{"compound": "ordered AlAs0.8Sb0.2", "space_group": "I-4, tetragonal", "system": "uniaxial strain ε = -0.8% along [001]", "method": "r2SCAN", "energy relative to the unstrained structure [meV/atom]": 0.366, "σ (uniaxial, tension positive) [GPa]": -0.601}
{"compound": "SrLaAgSe3", "space_group": "C2/m, monoclinic", "method": "PBEsol", "remark": "doubtful", "average high-frequency dielectric constant": 8.076, "directionally averaged long-wavelength refractive index": 2.842}
{"compound": "La2SSeH2", "space_group": "P-3m1, trigonal", "system": "at the lattice parameters of Y2SSeH2", "method": "HSE06", "theoretical energy gap [eV]": 2.94}
{"compound": "Si2S3O", "space_group": "C2, monoclinic", "method": "r2SCAN", "average volume per atom [Å³ per atom]": 20.6}
{"compound": "ZnSiN2", "space_group": "R3m", "method": "r2SCAN+rVV10", "reciprocal of the direction-averaged inverse hole effective mass [mₑ]": 0.682}
{"compound": "Ca3CoC4", "space_group": "C2/m, monoclinic", "system": "(100) biaxial strain, ε = -0.5%", "method": "PBEsol+DMFT", "theoretical energy gap [eV]": 0.00}
{"compound": "Hg6SSe4Te", "space_group": "P3m1, trigonal", "method": "PBEsol", "bulk modulus B_0 [GPa]": 50}
{"compound": "tin arsenide (SnAs)", "space_group": "P63/mmc, hexagonal", "system": "at the lattice parameters of AlAs", "method": "MS1", "DOS within ~0.2 eV of E_F [states/eV per atom]": 0.309, "average Fermi velocity [10⁵ m/s]": 9.676}
{"compound": "AlSCl", "space_group": "P3m1, trigonal", "system": "uniaxial strain ε = +0.5% along [1-100]", "method": "r2SCAN+D3(BJ)", "theoretical lowest direct band-gap energy E_dir [eV]": 4.534}
{"compound": "Hf3ZrCN3", "space_group": "I4mm, tetragonal", "method": "PBEsol", "theoretical energy gap [eV]": 0.00}
{"compound": "TiNb2Al9", "space_group": "Fmmm", "system": "at 7.5 GPa", "method": "PET-OMat-S (machine-learned potential)", "remark": "without LO-TO splitting", "highest optical phonon frequency at Γ [cm⁻¹]": 409}
{"compound": "CuRh2Zn", "space_group": "I-4m2, tetragonal", "method": "r2SCAN", "net magnetic moment μ [Bohr magnetons per atom]": 0.27}